* TeSe2, point defect Ga(Te) in a sheet, on 1 of 16 sublattice sites: DFT-r2SCAN a 3.926 Å, thickness d from the bottommost to the topmost atom 3.379 Å, mean distance between the dopant and its 6 nearest neighbours 2.625 Å, per-atom area change ΔA/A_0 -1.503 %
* Zn3CdSTe3 in Pm, No. 6, point defect Br(Te) (site 3 of 6), on 1 of 12 sublattice sites: DFT-r2SCAN a 10.21 Å, b-axis lattice constant 4.225 Å, lattice parameter c 10.28 Å, mean distance between the dopant and its 4 nearest neighbours 2.778 Å, relative change in mean atomic volume -0.121 %
* Rh2Sr2GeSi in P4mm, No. 99: DFT-r2SCAN a 4.110 Å, lattice parameter c 8.907 Å
* Ga4Pt6Sr in P-6m2, No. 187: DFT-r2SCAN a 7.321 Å, lattice parameter c 3.966 Å
* Zr3ScO in Pm-3m, No. 221: DFT-r2SCAN a 4.550 Å
* ordered Sn0.2Ge0.8 in Imma, No. 74, point defect Sb(Sn), on 1 of 6 sublattice sites: DFT-r2SCAN a 4.155 Å, b-axis lattice constant 4.158 Å, lattice parameter c 29.45 Å, mean distance between the dopant and its 4 nearest neighbours 2.662 Å, relative change in mean atomic volume 1.014 %
* Cu2CdSiSe4 in Pmn21, B substituting for Si, 1 in 4: DFT-r2SCAN a 7.922 Å, b-axis lattice constant 6.763 Å, lattice parameter c 6.533 Å, mean distance between the dopant and its 4 nearest neighbours 2.091 Å, relative change in mean atomic volume -2.395 %
* GaPdY2 in Fm-3m, No. 225: DFT-r2SCAN a 7.088 Å
* RhLiCs2Cl6 in P-3m1, No. 164, point defect S(Cl), on 1 of 18 sublattice sites: DFT-HSE06 a 7.310 Å, lattice parameter c 6.143 Å, mean distance between the dopant and its 2 nearest neighbours 2.396 Å, relative change in mean atomic volume 0.388 %
* chromium gallium carbide MAX phase in P63/mmc, No. 194, point defect Re(Cr), on 1 of 16 sublattice sites: DFT-r2SCAN (remark: doubtful) a 2.918 Å, lattice parameter c 12.57 Å, mean distance between the dopant and its 3 nearest neighbours 2.060 Å, relative change in mean atomic volume 6.501 %
* Zr2WSi2 in P4/mbm: DFT-r2SCAN a 6.698 Å, lattice parameter c 3.795 Å, crystal density 8.240 g/cm³, mean nearest-neighbour (NN) spacing 2.562 Å, minimum nearest-neighbour distance 2.425 Å
* MgPt2Zn2Ga2 in R-3m: DFT-r2SCAN a 4.330 Å, lattice parameter c 20.54 Å, crystal density 10.23 g/cm³, mean nearest-neighbour (NN) spacing 2.556 Å, minimum nearest-neighbour distance 2.506 Å